Computed values

## (121)-oriented Gd2MgHfO6 surface (P21/m)
band alignment (HSE06, as a correction to r2SCAN) results
remark: about 1.3 eV less on a face of like energy
hole barrier height Φh from GaAs (HSE06): 2.02 eV
minimum carrier injection barrier from GaAs at the lowest-energy surface in HSE06: 2.02 eV

## (001)-oriented ordered CaHf0.5Zr0.5O3 surface (P21/c), against: GaAs
band alignment (HSE06, as a correction to r2SCAN) results
remark: from the mean of two faces 1.4 eV apart; about 1.2 eV more on a face of like energy
hole barrier height Φh from GaAs (HSE06): 1.05 eV
minimum carrier injection barrier from GaAs at the lowest-energy surface in HSE06: 1.05 eV

## (001)-oriented CaNdNiTaO6 surface (P21)
band alignment (HSE06, as a correction to r2SCAN+U) results
remark: from the mean of two faces 1.2 eV apart; about 1.3 eV more on a face of like energy; 4f levels left out
hole barrier height Φh from GaAs (HSE06): 0.81 eV

## LuHfTaO6 (P212121), (201) surface, against: GaAs
band alignment (HSE06, as a correction to r2SCAN) results
remark: about 0.8 eV more on a face of like energy
hole barrier height Φh from GaAs (HSE06): 2.19 eV